Calculated properties

barium bismuth oxide (BaBi$_{2}$O$_{6}$) (P$\bar{3}$1m, no. 162), (11$\bar{2}$0) face, d$_{slab}$ = 5.6 Å
functional: r²SCAN
E$_{vac}$ − E$_{CBM}$: 5.82 eV

intermetallic Ca$_{3}$Zn$_{4}$ (Immm, no. 71), (010) face, d$_{slab}$ = 6.6 Å
functional: HSE06
work function Φ: 3.10 eV

lithium iridium oxide (Li$_{3}$IrO$_{4}$) (P$\bar{1}$, no. 2)
functional: r²SCAN
maximum spin magnetic moment on a single atom: 0.908 μB

GeSeTe (Pmm2), sheet, 2 layers
functional: r²SCAN+D3(BJ)
remark: doubtful
work function Φ: 4.68 eV